DFT results

compound; space group; case; theory; remark; energy difference ΔE with respect to the P4mm arrangement having 17% dissimilar-atom pairs [meV per atom]
Ru3WNb2Ti2; P4mm; 33% unlike-species pairs, P4mm ordering; MS-PBEl; doubtful: it includes the strain energy of another functional's geometry; -11.40